First-principles data

monoclinic C15H16N2O5 in P21, #4 by r2SCAN+rVV10 -> E_f -0.25 eV atom⁻¹
hexagonal Hf5GaSn3 in P63/mcm, #193 by r2SCAN -> Sn 5s orbital occupancy per atom 1.2, normalized first moment of the occupied Sn 5s projected density of states about EF -8.00 eV, Sn 5p orbital occupancy per atom 2.9, normalized first moment of the occupied Sn 5p projected density of states about EF -2.95 eV
CrPd6Au in P4/mmm by r2SCAN -> nearest-neighbour Cr–Pd distance 2.72 angstrom, shortest Pd–Pd bond length 2.72 angstrom, nearest-neighbour Pd–Au distance 2.78 angstrom
monoclinic Tl2MnTi2Se6 in C2/m, #12 by r2SCAN+rVV10 -> Mn-projected spin moment magnitude from a calculation with spin-orbit coupling 4.25 Bohr magnetons, Ti-projected spin moment magnitude from a calculation with spin-orbit coupling 0.17 Bohr magnetons, total spin moment (SOC included) 4.99 μB per formula unit